DFT results

crystal; method; remark; reaction energy (each species adsorbed separately) [eV]
*Hf(CH3)2 + *H → *Hf(CH3) + *CH4 over Si-terminated HfSi(210) (cell axes b < c < a); rev-vdW-DF2; this method puts whole depositions too far uphill; 0.43